First-principles data

BEEF-vdW against the same mixture relaxed again gives CeCo4B4-type YRh4B4 (compare: mixture) a formation energy from competing phases (BEEF-vdW) of 7 meV per atom.

BEEF-vdW against the same mixture relaxed again predicts that Ti5FeOs2O (P4/mmm) (compare: mixture) has a formation energy from competing phases (BEEF-vdW) of 26 meV per atom.